First-principles data

1. amorphous Al2O3 on an amorphous InGaZnO4 substrate, added W atom (bonded to 6 O at 1.78 to 2.28 Å; 6.7 Å into the amorphous InGaZnO4 from the interface) at W on Ga's site with added H (charge +4; 6.7 Å into the amorphous InGaZnO4 from the interface) in a stack: r2SCAN ΔSCF on HSE06 geometries (remark: atoms' shifts narrowly missed their lab check; one small model of the interface; includes a wider rearrangement of the stack; a final state kept from drawing electrons into an empty level) W 4f7/2 photoelectron binding energy Eb (from the a-InGaZnO4 valence-band top, scale anchored to one experimental line) 33.83 eV
2. bare W(110), surface W atom (bonded to 10 W, and to 2 C and Pt of the adsorbate; 0.1 Å above the adsorbate-free surface's top heavy atom) beside intact adsorbed Pt(MeCp)Me3, coverage 0.88 per nm²: RPBE ΔSCF on r2SCAN+rVV10 geometries (remark: its lab check passed, but had no case like this; partly dissociated, with a bond stretched by over 18%; at best metastable, as a reacted form is lower) binding energy of the W 4f7/2 photoemission line (zero at the Fermi level, calibrated using one measured line) 31.62 eV, W 4f7/2 CLS relative to the substrate component 0.23 eV
3. clean c-TaN(100) with a distorted structure, W atom (bonded to 6 F, and to N and Ta of the surface) of intact adsorbed WF6, surface coverage 0.65 nm⁻²: RPBE ΔSCF on r2SCAN+rVV10 geometries (remark: its lab check passed, but had no case like this; the thin slab distorts; the surface is metastable, as it has a lower form; a lower magnetic state wasn't used; the slab is probably too thin, so it may be 0.4 eV off; its calibration, in a metal, may not carry over; a bond of the surface opens; less sure for a transition metal in a compound) binding energy of the W 4f7/2 photoemission line (zero at the Fermi level, calibrated using one measured line) 33.38 eV
4. bare GaN(10-10) surface, W atom (in C6O5W; bonded to 6 C, and to Ga of the surface) of reacted W(CO)6 (split into C6O5W (on Ga and N) and O (on Ga)), surface coverage 1.01 nm⁻²: HSE06 ΔSCF on r2SCAN+rVV10 geometries (remark: its lab check passed, but had no case like this; its calibration, in a metal, may not carry over; other products may be lower; less sure for a transition metal in a compound) binding energy Eb of the tungsten 4f7/2 level with respect to the vacuum level of the surface without adsorbates (calibrated to one measured line) 36.49 eV